| compound | space group | case | functional | result |
|---|---|---|---|---|
| ZnBeF4 | I-4 | - | r2SCAN+rVV10 | total magnetic moment per atom 0.0 Bohr magnetons per atom |
| Pd9Al | #65 | - | GGA-PBE | crystal density 10.81 g cm⁻³; E_hull (compound itself excluded from the hull) 8 meV atom⁻¹; cohesive energy of the solid 3.95 eV atom⁻¹; DOS at EF 1.38 per eV per atom |
| CeMn4Al8 | #139 | - | r²SCAN | total magnetic moment per atom 0.0 Bohr magnetons per atom |
| LuAcBe2Si2 | #194 | - | r²SCAN | maximum local moment m_max 0.15 Bohr magnetons; net magnetization 0.09 T; unsigned degree of spin polarisation at EF 30 %; energy of the lowest non-ferromagnetic order relative to the ferromagnetic state 35 meV per magnetic atom |
| LiLaIr2H6 | #225 | - | r²SCAN | average volume per atom 10 Å3/atom |
| CsNaTe | P4/nmm | - | GGA-PBE | crystal density 3.79 g cm⁻³; E_hull (compound itself excluded from the hull) -42 meV atom⁻¹; cohesive energy of the solid 2.44 eV atom⁻¹ |
| W2CrReB4 | #25 | no spin | r²SCAN | crystal density 13.80 g cm⁻³; cohesive energy of the solid 6.78 eV atom⁻¹; DOS at EF 0.52 per eV per atom |
| Cs3BaMg2Bi3 | Pmmn | - | r2SCAN+rVV10 | total magnetic moment per atom 0.0 Bohr magnetons per atom |
| AlB2-type beryllium diboride | - | - | GGA-PBE | total magnetic moment per atom 0.0 Bohr magnetons per atom |
| Pr2Zn6Ge3 | #189 | - | r²SCAN | crystal density 7.18 g cm⁻³; E_hull (compound itself excluded from the hull) -18 meV atom⁻¹; DOS at EF 0.12 per eV per atom |
| TlRuO3 | #221 | - | r²SCAN | average volume per atom 12 Å3/atom |
| Pb2Th5O12 | #139 | - | GGA-PBEsol | total magnetic moment per atom 0.0 Bohr magnetons per atom |
| Nb7Ni6 mu phase | - | - | GGA-PBE | formation energy -0.2 eV atom⁻¹ |
| CsCaZnCl5 | #2 | - | HSE | calculated direct gap Eg^dir 6.21 eV |
| CuMnVO4 | #63 | - | r²SCAN | transport spin polarization for the optimal current direction 0.0 %; maximum altermagnetic spin splitting 0.00 eV; avg. altermagnetic splitting ΔE_avg 0.000 eV; energy gain of the most stable altermagnetic configuration over the lowest non-altermagnetic one -4.6 meV per magnetic atom |
| Ca12SbCl27 | R-3 | - | r2SCAN+rVV10 | average volume per atom 24 Å3/atom |